Computed values

HfZrO4 [Pc], Si on Hf's site next to a vacancy of O, polar orthorhombic phase, Hf and Zr in alternate (001) planes, charge -1, spin 1/2, on the O site with 2 Hf and 1 Zr at a mean 2.11 Å, about C1 symmetry, nucleus: O with 2 Zr at 2.07 to 2.12 Å and 1 Hf at 2.13 Å, 2.77 Å from the atom with the most spin
functional: r2SCAN on HSE06 geometries
remark: in a test radical the isotropic part was over 25% off the all-electron value
isotropic part of the ¹⁷O hyperfine tensor: -29.4 MHz
electron–nuclear dipolar coupling constant T for ¹⁷O (A∥ = A_iso + 2T): -3.09 MHz

reaction Al(Me-amd)Cl2* → AlCl2* + Me-amd* on Al/Cu-terminated η2-CuAl(001) (axes b < c < a), Me-amd: N,N'-dimethylacetamidinate
functional: optB88-vdW//rev-vdW-DF2
remark: the same calculation in rev-vdW-DF2 missed its lab check
reaction barrier measured from the adsorbed reactant: 0.20 eV
apparent activation barrier, referenced to the gas-phase reactant: -1.99 eV

near-interface O interstitial in the m-ZrO2(001)/a-SiO2 stack, 2.4 Å into the monoclinic ZrO2 from interface 1, bonded to 1 O at charge +2, bonded to 1 Si + 1 Zr at charge -2
functional: hybrid DFT (HSE06)
remark: one site in one model; the defect moves or rebonds away from this site; this method missed its lab check
isotropic O-17 hyperfine coupling constant of the atom with the largest spin density, charge state -1: -68.3 MHz

2H-aluminium nitride, Ti(Al)-Y(Al) complex, in its lowest form at each charge
functional: hybrid DFT (HSE06)
remark: not checked against measurements
ΔE_form at ε_vol = -1.5% (hydrostatic), q = +1, EF at VBM: 300 meV
ΔE_form at ε_vol = +1.5% (hydrostatic), q = +1, EF at VBM: -290 meV
change in defect formation energy at -2% biaxial strain in the (001) plane for charge state +1, with the Fermi level at the VBM: 555 meV
change in defect formation energy at +2% biaxial strain in the (001) plane for charge state +1, with the Fermi level at the VBM: -576 meV
change in defect formation energy at -1% strain under uniaxial stress along [100] for charge state +1, most favorable orientation, Fermi level at the VBM: 86 meV
change in defect formation energy at +1% strain under uniaxial stress along [100] for charge state +1, most favorable orientation, Fermi level at the VBM: -106 meV

gas-phase dissociative electron attachment e⁻ + V(NtBu)H3 → V(NtBu)H2 + H⁻
functional: r2SCAN-D4//ωB97X-D3(BJ)
remark: not checked against measurements; the double hybrid and the other functionals disagree
minimum energy thermochemically required for the reaction at 0 K: 1.74 eV

β-Si3N4(0001) with 6.0 NH2/nm² and 6.0 NH/nm², band of the Si-N stretch of NH bonded to Ru and Si (one mode per cell) at the reacting site after the step N-H* + RuCp2 → N-Ru(C5H5)* + CpH, 1.5 nm² cell
functional: HSE06-D3(BJ)
remark: the product may have lower forms
average interatomic distance in the bonds that stretch: 1.696 angstrom

N on O's site with added H near the interface of amorphous Al2O3 on amorphous InGa3Zn2O8, 6.3 Å into the amorphous InGa3Zn2O8 from interface 1
functional: HISS
remark: one site in one model; a metastable level in HSE06; the glass itself may hold the carrier; includes a wider rearrangement of the stack; the same calculation in HSE06 missed its lab check
Fermi level above the amorphous InGa3Zn2O8 VBM at which charge states +2 and +1 have equal formation energy: 2.93 eV

non-crystalline In-Ga oxide of metal composition In:Ga = 1:2, O atom (bonded to 2 In and 1 Ga; 2.63 Å from the defect) at an O vacancy (charge 0; the missing O was bonded to 1 In and 2 Ga; nearest metals Ga at 1.6 Å, In at 1.7 Å, Ga at 1.9 Å, Ga at 3.0 Å and Ga at 3.4 Å)
functional: LAK on r2SCAN geometries
remark: such values missed their lab check; a learned potential made the glass
¹⁷O quadrupole coupling C_Q (eQV_zz/h): 5.25 MHz